DFT results

Q: What does r²SCAN give for Ge2NiZr3 (Pnma)?
A: The formation energy is -0.8 eV/atom.

Q: What does G0W0@r2SCAN give for La3O12Sb5 (I-43m) (start: r²SCAN)?
A: The G0W0-corrected r2SCAN minimum direct band gap is 5.12 eV and the direct QP gap minus fundamental QP gap (G_0W_0 from r2SCAN) is 0.00 eV.

Task: estimate the r2SCAN+rVV10 result for a (10-11)-oriented surface of C3Ga2Zr5 (R-3m).
Answer: surface energy σ 2.3 J/m²

Task: estimate the r2SCANh result for Ag3CuS2 (I41/a).
Answer: magnetization M 0.0 Bohr magnetons per atom

Q: What does r²SCAN give for NaPO3 (P-1)?
A: The bulk modulus K is 35 GPa.

Task: estimate the r2SCAN+rVV10 result for InLaZn3 (I4mm).
Answer: formation energy -0.4 eV/atom

Q: What does r²SCAN give for a (100)-oriented surface of Cr2MgSe4 (Fd-3m)?
A: The surface energy σ is 0.7 J/m².

Q: What does r2SCAN+rVV10 give for Ca3MoO6 (P21/c)?
A: The formation energy is -3.0 eV/atom.

Task: estimate the HSE result for Ba4In2Se5Te2 (P4/mbm).
Answer: computed minimum direct energy gap 2.75 eV and computed SOC-corrected band gap 2.53 eV

Task: estimate the r²SCAN result for BiGeKTe3 (P3m1).
Answer: formation energy -0.5 eV/atom

Q: What does r²SCAN give for FeSe2Tl (C2/m)?
A: The formation energy is -0.5 eV/atom.

Q: What does r²SCAN give for NbTaW2 (Immm)?
A: The formation energy is -0.1 eV/atom.

Task: estimate the r²SCAN result for a (100)-oriented surface of CsGe4Pt4 (I4/m).
Answer: vacuum work function 3.0 eV

Task: estimate the HSE result for lanthanum orthoarsenate (I41/a).
Answer: computed minimum direct energy gap 6.30 eV

Task: estimate the r²SCAN result for PdTi4Zn (P4/mmm).
Answer: computed energy gap 0.0 eV

Q: What does G0W0@r2SCAN (with r2SCAN's spin-orbit coupling added) give for rubidium metavanadate (Pbcm)?
A: The computed G0W0+SOC direct band gap is 5.68 eV and the computed difference between the direct and fundamental band gaps (G0W0+SOC) is 0.04 eV.